Computed values

| Compound | Space group | Case | Method | Surface formation energy [J/m2] |
|---|---|---|---|---|
| MgCdInAsSe2 | R3m | (11-26) surface | r2SCAN meta-GGA | 0.51 |